C1 Si1 [P63mc], substitutional Si on the C site at the Si core of the 30° Shockley partial on the basal plane, 4H polytype, Burgers vector 1/3⟨1-100⟩, line along ⟨11-20⟩, glide plane (0001), core structure: glide set, with its core atoms paired along the line, one defect per 12.3 Å of line
functional: r²SCAN
Si nearest-neighbour distance at the dislocation core (q = 0): 2.14 Å
Löwdin Q(Si), core site, charge state 0: -0.24 e
distance from the dislocation core center to the most stable site, q = 0: 2.8 Å
excess Voronoi volume of its most stable site in the clean dislocation core, for charge state 0: 7.5 %